Simulation summary

When zinc blende tin carbide is calculated with DFT-PBEsol, the Voigt–Reuss–Hill shear modulus is 87.99 GPa, the Young's modulus E in the Hill approximation is 216.8 GPa, the ω_max(Γ) of the simulation cell is 629.9 cm-1, the alloy formation energy referenced to the Fd-3m phases of carbon and tin is 752.0 meV/atom, the Poisson's ratio from the Hill-averaged bulk and shear moduli is 0.232 and the isotropic aggregate V_P is 6.085 km s⁻¹.